Computed values

## Ba12Cu5In in Immm
DFT-r2SCAN results
nearest neighbours (Cu–Cu): 2.43 Å
nearest neighbours (Ba–Cu): 3.29 Å
nearest neighbours (Ba–In): 3.75 Å

## Ca2Pt4GeSi3 in P-4m2
DFT-r2SCAN results
nearest neighbours (Pt–Si): 2.39 Å
nearest neighbours (Pt–Ge): 2.48 Å
nearest neighbours (Ca–Pt): 3.20 Å

## hexagonal Ga₃Zr₅Hf in P6₃/mcm
DFT-r2SCAN results
nearest neighbours (Zr–Ga): 2.80 Å
nearest neighbours (Hf–Hf): 2.92 Å
nearest neighbours (Zr–Zr): 2.92 Å

## triclinic AuNb₃Ti₃ in P-1
DFT-r2SCAN results
nearest neighbours (Ti–Nb): 2.70 Å
nearest neighbours (Ti–Ti): 2.71 Å
nearest neighbours (Nb–Nb): 2.73 Å
nearest neighbours (Ti–Au): 2.73 Å

## ScNi6B4 in I-42m
DFT-r2SCAN results
nearest neighbours (B–B): 1.79 Å
nearest neighbours (Ni–B): 2.02 Å
nearest neighbours (Sc–Ni): 2.59 Å

## SrMgAuSn2 in I-4m2
DFT-r2SCAN results
nearest neighbours (Au–Sn): 2.83 Å
nearest neighbours (Mg–Sn): 2.83 Å
nearest neighbours (Sr–Sn): 3.56 Å

## Y2TiGaN in P4/mmm
DFT-r2SCAN results
nearest neighbours (Ti–N): 2.04 Å
nearest neighbours (Y–N): 2.41 Å
nearest neighbours (Y–Ga): 3.16 Å

## C8H12BClN4Se2Zn in P-1
r²SCAN+rVV10 results
nearest neighbours (C–H): 1.08 Å
nearest neighbours (B–H): 1.21 Å
nearest neighbours (C–N): 1.35 Å
nearest neighbours (C–Se): 1.87 Å
nearest neighbours (Zn–H): 2.03 Å
nearest neighbours (Zn–Cl): 2.23 Å

## triclinic C₁₀H₁₂CdCl₂CuN₄O₇ in P-1
r²SCAN+rVV10 results
nearest neighbours (O–H): 0.97 Å
nearest neighbours (C–H): 1.08 Å
nearest neighbours (C–O): 1.24 Å
nearest neighbours (C–N): 1.32 Å
nearest neighbours (Cu–O): 1.95 Å
nearest neighbours (H–Cl): 2.17 Å

## BaCo2(P2O7)2 in P-1
r²SCAN+U results
nearest neighbours (P–O): 1.50 Å
nearest neighbours (Co–O): 1.92 Å
nearest neighbours (Ba–O): 2.77 Å

## monoclinic Rh₄Fe in C2/m
DFT-r2SCAN results
nearest neighbours (Rh–Rh): 2.62 Å
nearest neighbours (Fe–Rh): 2.63 Å

## trigonal YGdPI₂ in P3m1
r²SCAN+rVV10 results
nearest neighbours (Y–P): 2.79 Å
nearest neighbours (Gd–P): 2.82 Å
nearest neighbours (Y–I): 3.12 Å
nearest neighbours (Gd–I): 3.14 Å

## Ce2TaReN6 in P21/c
DFT-r2SCAN results
nearest neighbours (Re–N): 1.99 Å
nearest neighbours (Ta–N): 2.05 Å
nearest neighbours (Ce–N): 2.37 Å

## hexagonal IrV₃Ta₂ in P6₃/mmc
DFT-r2SCAN results
nearest neighbours (V–V): 2.41 Å
nearest neighbours (V–Ir): 2.57 Å
nearest neighbours (Ta–Ir): 2.92 Å

## cubic ZnPtMgSc in F-43m
DFT-r2SCAN results
nearest neighbours (Mg–Pt): 2.80 Å
nearest neighbours (Sc–Pt): 2.80 Å
nearest neighbours (Sc–Zn): 2.80 Å

## Mg3Zn2In in P4/mmm
DFT-r2SCAN results
nearest neighbours (Mg–Zn): 2.82 Å
nearest neighbours (Mg–In): 3.17 Å

## monoclinic NbTi₄Hf in P2₁/m
DFT-r2SCAN results
nearest neighbours (Ti–Nb): 2.75 Å
nearest neighbours (Ti–Ti): 2.84 Å
nearest neighbours (Hf–Ti): 2.98 Å

## rhombohedral EuSrAsBr in R3m
r²SCAN+rVV10 results
nearest neighbours (Eu–As): 2.99 Å
nearest neighbours (Sr–As): 3.05 Å
nearest neighbours (Eu–Br): 3.28 Å

## triclinic PaInAg₂I₈ in P-1
r²SCAN+rVV10 results
nearest neighbours (Ag–I): 2.76 Å
nearest neighbours (Pa–I): 2.93 Å
nearest neighbours (In–I): 3.28 Å

## monoclinic PuCe₂I₆ in C2/m
r²SCAN+rVV10 results
nearest neighbours (Pu–I): 3.17 Å
nearest neighbours (Ce–I): 3.21 Å

## rhombohedral Bi₂Au₉La in R-3m
DFT-r2SCAN results
nearest neighbours (Au–Au): 2.79 Å
nearest neighbours (La–Au): 3.24 Å
nearest neighbours (Au–Bi): 3.30 Å

## Tl3Bi2CrS6 in C2/m
r²SCAN+rVV10 results
nearest neighbours (Cr–S): 2.46 Å
nearest neighbours (Bi–S): 2.79 Å
nearest neighbours (Tl–S): 3.11 Å

## KYMgS3 in P21/m
r²SCAN+rVV10 results
nearest neighbours (Mg–S): 2.37 Å
nearest neighbours (Y–S): 2.68 Å
nearest neighbours (K–S): 3.19 Å

## tetragonal In₄CuMg₅ in P4/mmm
DFT-r2SCAN results
nearest neighbours (Mg–Cu): 2.72 Å
nearest neighbours (Mg–In): 3.13 Å